Calculations on Pd3In (Pm-3m) with SCAN+rVV10 yield a density of electronic states g(E) within roughly 0.4 eV on either side of the Fermi level of 0.722 states/eV per atom.

Calculations on Ta₂PdSe₆ (C2/m, monoclinic) with optB88-vdW yield a density of electronic states g(E) within roughly 0.4 eV on either side of the Fermi level of 0.179 states/eV per atom.

With r2SCAN+SOC, we obtain for TaWS4 (Pmmn) a density of electronic states g(E) within roughly 0.4 eV on either side of the Fermi level of 0.385 states/eV per atom.

With r²SCAN, we obtain for a substitutional Sn impurity at the Sb site (Sn(Sb)) in In₇As₅Sb₂ (C2/m, monoclinic) (substitution level 1/4) a density of electronic states g(E) within roughly 0.4 eV on either side of the Fermi level of 0.477 states/eV per atom.